[HSE06-D3(BJ)//r2SCAN+rVV10] clean GaAs(110), neutral Ge atom on Ga's site, 1.35 nm² cell (remark: r2SCAN+rVV10 missed its lab check; its electronic state is in doubt): energy change on moving the atom from the sixth layer to the second layer = -0.33 eV, ΔE(6→4), negative when favorable = -0.10 eV
[RPBE//r2SCAN+rVV10] H-passivated AlN(000-1), neutral B atom on Al's site, H on three top atoms in four, 1.00 nm² cell (remark: r2SCAN+rVV10 missed its lab check): energy change on moving the atom from the sixth layer to the second layer = -0.86 eV, ΔE(6→4), negative when favorable = -0.06 eV
[ωB97M-V//r2SCAN+rVV10] bare GaAs(111)B surface in its (2×2) phase, neutral B atom on Ga's site, 1.66 nm² cell (remark: r2SCAN+rVV10 missed its lab check): energy change on moving the atom from the sixth layer to the second layer = -0.56 eV, ΔE(6→4), negative when favorable = 0.14 eV